First-principles data

Ta<sub>5</sub>Mo<sub>4</sub>Ni (1 1 0) surface [P4/mmm, #123], slab thickness = 6.8 Å by BEEF-vdW (remark: doubtful: it includes the strain energy of another functional's geometry) → surface energy per unit area 2.76 J m-2
Sc<sub>3</sub>Sb<sub>2</sub>Te (1 0 0) surface [C2/m, #12], slab thickness = 14.5 Å by r2SCAN+SOC → surface energy per unit area 0.52 J m-2
MgY<sub>2</sub>F<sub>8</sub> (0 1 0) surface [C2/m, #12], slab thickness = 10.5 Å by SevenNet-l3i5+D3(BJ) (machine-learned potential) → surface energy per unit area 0.77 J m-2
Y2Ni3 [Cmce], (110) surface, 8.8 Å film by MS0 (remark: doubtful: it includes the strain energy of another functional's geometry) → surface energy per unit area 1.60 J m-2
MgIn<sub>3</sub>Sn<sub>2</sub> (0 1 0) surface [Cmmm, #65], slab thickness = 21.4 Å by DFT (r2SCAN) → surface energy per unit area 0.30 J m-2
Ni2GeSi [P21/m], (001) surface, 17.0 Å film by DFT (LDA) (remark: doubtful: it includes the strain energy of another functional's geometry) → surface energy per unit area 1.81 J m-2
LuWO<sub>4</sub> (0 1 0) surface [P2/c, #13], slab thickness = 11.0 Å by DFT (r2SCAN) → surface energy per unit area 0.84 J m-2
Mo<sub>2</sub>N<sub>3</sub> (0 1 0) surface [Cm, #8], slab thickness = 12.8 Å by MACE-MPA-0 (machine-learned potential) → surface energy per unit area 1.59 J m-2
Y<sub>8</sub>InSe<sub>4</sub> (1 0 1) surface [I4/m, #87], slab thickness = 7.5 Å by hybrid DFT (HSE06) (remark: doubtful: it includes the strain energy of another functional's geometry) → surface energy per unit area 1.01 J m-2
silver nitrate (AgNO<sub>3</sub>) [P2<sub>1</sub>2<sub>1</sub>2, #18], (0 0 1)-oriented surface, slab thickness = 15.3 Å by PET-OMAD-S (machine-learned potential) → surface energy per unit area 0.20 J m-2
ZrRuAl (10-10) surface [P-62m, #189], slab thickness = 8.4 Å by r2SCAN+SOC (remark: doubtful: it includes the strain energy of another functional's geometry) → surface energy per unit area 1.83 J m-2
Ga2Al3As3Sb2 [Imm2], (100) surface, 4.1 Å film by DFT (r2SCAN) → surface energy per unit area 0.57 J m-2
MnNi<sub>5</sub>Zn<sub>6</sub> (0 0 1) surface [Immm, #71], slab thickness = 5.6 Å by DFT (r2SCAN) → surface energy per unit area 1.77 J m-2
La<sub>2</sub>Y<sub>4</sub>Sn<sub>3</sub>O<sub>2</sub> (1 0 1) surface [I4/mmm, #139], slab thickness = 4.6 Å by DFT-PBEsol → surface energy per unit area 1.02 J m-2
silver gallium telluride (AgGaTe<sub>2</sub>) [R3m, #160], (11-20)-oriented surface, slab thickness = 6.7 Å by DFT (r2SCAN) → surface energy per unit area 0.18 J m-2
PbF<sub>3</sub> (0 0 1) surface [Fm-3m, #225], slab thickness = 4.5 Å by hybrid DFT (HSE06) → surface energy per unit area 0.23 J m-2